DFT results

| compound | symmetry | case | functional | remark | result |
|---|---|---|---|---|---|
| Fe4PdPtB4 | P4/m, #83 | FM state | HSE | - | calculated electronic band gap 0.00 eV |
| Ti3Pd4Si4 | Immm, #71 | - | OFR2 | doubtful: it includes the strain energy of another functional's geometry | E_form -0.71 eV per atom |
| BaRhBiO6 | P312, #149 | - | r²SCAN | - | unit-cell parameter a 5.435 Å; length of lattice vector c 5.722 Å; density ρ 6.186 g/cm^3; mean nearest-neighbour distance 2.057 Å |
| CsZnP | P-6m2 | - | BEEF-vdW | - | B_0 32 GPa |
| MgZn7S5Se3 | P3m1, #156 | - | GGA-PBEsol | - | electron effective mass 0.15 mₑ |
| Ta4Zr3W | P4/mmm, #123 | - | GGA-PBEsol | - | volume 18.8 Å^3/atom |
| orthorhombic LaTaO4 | - | under uniaxial strain of -1.5% in the [100] direction | GGA-PBEsol | - | total energy per atom referenced to zero strain 3.163 meV per atom; uniaxial tensile stress (negative in compression) -4.787 GPa |
| CdN4H8Cl2 | C2/m, #12 | - | GGA-PBEsol | - | volume 10.0 Å^3/atom |